Calculations on Y₃C₂ [#166] with DFT (LDA) yield a D(E) averaged from about 0.2 eV below to about 0.2 eV above E_F of 0.381 states/eV per atom.
Calculations on As₂Te₅ [#12] ((100) biaxial strain, ε = +1%) with HSE06+D3(BJ) yield a D(E) averaged from about 0.2 eV below to about 0.2 eV above E_F of 0.051 states/eV per atom.